DFT results

When (001)-oriented polar orthorhombic Hf$_{0.5}$Zr$_{0.5}$O$_2$ (space group Pca2_1) between short-circuited (110)-oriented tungsten electrodes (8 cation planes, ordered alloy, bcc W strained to the film, abrupt single-domain model, polarization relative to cubic fluorite, pointing from bottom to top, one extra O atom between cation planes 7 and 8 from the bottom, one per 79 Å², neutral cell) is calculated with r2SCAN+rVV10 (remark: not checked against measurements), the uncorrected formation energy of the extra O referenced to O$_2$ at 0 K is -2.64 eV, the electrons transferred from defect to bottom-electrode atoms (Bader) is -0.08, the number of electrons donated by the defect to the top electrode's own atoms (Bader analysis) is -0.59 and the Bader charge of the added O is -1.27 e.